With r2SCAN+U, we obtain for Ge2VO6 (P21/c, no. 14) a B/G ratio of 1.23, a longitudinal speed of sound of 5.58 km/s, a transverse acoustic velocity of 3.49 km/s, a Debye sound velocity vD of 3.84 km/s, a Debye temperature (ΘD) of 494 K and a minimum phonon thermal conductivity of 1.3 W m-1 K-1.
Calculations on HgInSI (P3m1, no. 156) with r2SCAN+rVV10 yield a calculated energy gap of 1.08 eV.
With r²SCAN, we obtain for La3Rh8Pd (R-3m) a lanthanum 5d occupation number per atom of 2.1, an occupied La 5d band center relative to the Fermi level of -2.49 eV, a lanthanum 4f occupation number per atom of 0.2, an occupied La 4f band center relative to the Fermi level of -1.75 eV, a rhodium 4d occupation number per atom of 8.2 and an occupied Rh 4d band center relative to the Fermi level of -2.39 eV.
Calculations on TiGeSi (C2/c, no. 15) with r²SCAN yield a 11 component of the elastic stiffness tensor in Voigt notation of 281 GPa, a 12 component of the elastic stiffness tensor in Voigt notation of 26.4 GPa, a 13 component of the elastic stiffness tensor in Voigt notation of 90.2 GPa, a 22 component of the elastic stiffness tensor in Voigt notation of 276 GPa, a 23 component of the elastic stiffness tensor in Voigt notation of 35.6 GPa and a 33 component of the elastic stiffness tensor in Voigt notation of 373 GPa.
Calculations on YZn4 (I4/mmm, no. 139) with r²SCAN yield an yttrium 4d occupation number per atom of 2.7, an occupied Y 4d band center relative to the Fermi level of -1.88 eV, a zinc 3d occupation number per atom of 10 and an occupied Zn 3d band center relative to the Fermi level of -7.40 eV.
Calculations on ScNbRu2 (P4/mmm, no. 123) with r²SCAN yield a lightness (L*) of 80, a redness (a*) of -1, a b* coordinate in CIELAB colour space of 4 and a C* of 4.
With r²SCAN, we obtain for MgZn2-type ZrRu2 a principal component of the electric field gradient at the zirconium site of 0.03 ×10²¹ V/m².
With r²SCAN, we obtain for LaMg3Ge2 (C2/m, no. 12) an ε2^inter(3 eV) of 20 and an ε2^inter(5 eV) of 6.6.